With PET-MAD-S 1.6+D3(BJ) (machine-learned potential), we obtain for B4PAsSb2 (Amm2, orthorhombic) a mean atomic volume of 15.0 Å^3/atom.
Calculations on CaZr2TeO8 (Cmmm, orthorhombic) with HISS yield a mean atomic volume of 12.6 Å^3/atom.